Simulation summary

According to ωB97X-D3(BJ), the gas-phase silylation Mo(CH2CHCH2)Cp(CO)2 + Si2Cl6 → Mo(SiCl3)Cp(CO)2 + SiCl3CH2CHCH2 (remark: an atom bridges the metal and another atom in the product) has a length of the newly formed Mo–Si bond in the first product of 2.36 Å, a Mayer bond order (MBO) of the newly formed Mo–Si bond in the first product of 0.98 and a first product's Hirshfeld charge on molybdenum of 0.26 e.